Computed values

RbBaHgAs in No. 216 by LDA (VWN) → hole effective mass m_h* harmonically averaged over directions 0.446 m0
TiTe3 in P21/m by rVV10 → average DOS within approximately ±0.4 eV of the Fermi level 0.416 states/eV per atom, highest Γ-point phonon frequency of the simulation cell 237.1 1/cm
TaVGa2 in Pm by HSE → average DOS within approximately ±0.4 eV of the Fermi level 0.243 states/eV per atom
Au2HgPbTe4 in No. 121 by GGA-PBEsol → theoretical bandgap energy 0.00 eV